Simulation summary

crystal	functional	remark	result
Cd single atom on free-standing 1L 1T-PtSe2 with one V_Pt	HSE06+rVV10 on r2SCAN+rVV10 geometries	not checked against measurements; may not be converged; a trap on the path costs more to leave; from below, a trap on the path costs more to leave; leaving the opening costs more	barrier to pass through the sheet from where it lands (from below) 0.99 eV
one nitrogen atom on free-standing monolayer hexagonal BN with a B monovacancy whose 3 surrounding atoms are replaced by O	HSE06-D3(BJ) on r2SCAN+rVV10 geometries	r2SCAN+rVV10 missed the one such barrier measured; a trap on the path costs more to leave; the highest hop lies on one face, not in the crossing; the atom probably desorbs more easily than it passes; the top is a crossing of two spin states, not a saddle; changing places with one of the sheet's atoms may be far easier; partly strain, at r2SCAN+rVV10's lattice constant	barrier to pass through the sheet from where it lands 1.08 eV
one F guest atom on suspended monolayer graphene with a V2 vacancy in which the 4 rim carbons are replaced by N	rev-vdW-DF2 on r2SCAN+rVV10 geometries	r2SCAN+rVV10 missed the one such barrier measured; the atom probably desorbs more easily than it passes; partly strain, at r2SCAN+rVV10's lattice constant	barrier to pass through the sheet from where it lands 2.07 eV
one Na adatom on free-standing graphene with an isolated C vacancy at a biaxial tensile strain of 4%	rev-vdW-DF2 on r2SCAN+rVV10 geometries	not checked against measurements	barrier to pass through the sheet from where it lands 4.12 eV
single Pb atom on freestanding monolayer 1H-WSe2 with an O_Se substitutional defect in the upper face	RPBE on r2SCAN+rVV10 geometries	not checked against measurements; assumes that the spin changes freely	barrier to pass through the sheet from where it lands (from above) 6.00 eV; barrier to pass through the sheet from where it lands (from below) 6.05 eV
single Sc atom on freestanding monolayer 1H-WS2 with an O_S substitutional defect in the upper face	HSE06+rVV10 on r2SCAN+rVV10 geometries	not checked against measurements	barrier to pass through the sheet from where it lands (from above) 4.14 eV; barrier to pass through the sheet from where it lands (from below) 2.62 eV
one Cd atom on free-standing pristine monolayer GaS	r2SCAN+rVV10	not checked against measurements	barrier to pass through the sheet from where it lands 2.71 eV
one Pb atom on free-standing monolayer InSe with one Se vacancy in the upper face	rev-vdW-DF2 on r2SCAN+rVV10 geometries	not checked against measurements; assumes that the spin changes freely	barrier to pass through the sheet from where it lands (from above) 1.21 eV; barrier to pass through the sheet from where it lands (from below) 1.34 eV
one C atom on free-standing graphene with a four-atom hole (one C and its three neighbours)	r2SCAN+rVV10	r2SCAN+rVV10 missed the one such barrier measured; the atom falls into the opening, which then holds it; leaving the opening costs more; changing places with one of the sheet's atoms may be far easier	barrier to pass through the sheet from where it lands 0.00 eV
one Cd atom on free-standing monolayer 1H-WSe2 with O in place of one Se of the upper face	HSE06+rVV10 on r2SCAN+rVV10 geometries	not checked against measurements	barrier to pass through the sheet from where it lands (from above) 5.53 eV; barrier to pass through the sheet from where it lands (from below) 5.34 eV